DFT results

| compound | symmetry | method | specific isochoric heat capacity c_v at T = 298 K [J g⁻¹ K⁻¹] |
|---|---|---|---|
| AgRb2AsS4 | P-1 | r2SCAN+rVV10 | 0.384 |
| Mg2FeSbO6 | R3 | r2SCAN+U | 0.570 |
| RbLiTeO3·2H2O | P1 | DFT (r2SCAN) | 0.594 |
| Cs2Ga2As2O | C2/m | r2SCAN+rVV10 | 0.285 |
| Mn2SnSe4 | Pnma | r2SCAN+rVV10 | 0.307 |
| AgYSeS | Cmm2 | DFT (r2SCAN) | 0.309 |
| Al2CaSiO6 | Cc | DFT (r2SCAN) | 0.752 |
| apatite-type V3Sr5O12Cl | - | DFT (r2SCAN) | 0.500 |
| tephroite (Mn2SiO4) | - | r2SCAN+U | 0.628 |
| laffittite (HgAgAsS3) | - | DFT (r2SCAN) | 0.290 |
| LaSrON | Pmma | DFT (r2SCAN) | 0.344 |
| CrBeEr3S7 | P63 | DFT (r2SCAN) | 0.336 |